Crystal & System & Method & d(V-O) of the new bond, product [Å] \\
\hline
hydroxylated α-Al2O3(0001), with 15.3 bridging OH per nm² & reaction O-H* + V(NMe2)4 → O-V(NMe2)3* + HNMe2 (first ligand exchange), 1.37 nm² cell & r²SCAN+rVV10 & 1.83 \\